DFT results

- 4H-ZnS (#186), substitutional Cl on the S site (site 2 of 2), under +2.4% of biaxial strain in the (0001) plane, 25% Cl: PBE length of lattice vector a 3.941 Å, c 13.37 Å, mean dopant–neighbour distance over the 4 closest atoms 2.677 Å, per-atom volume change ΔV/V_0 7.642 %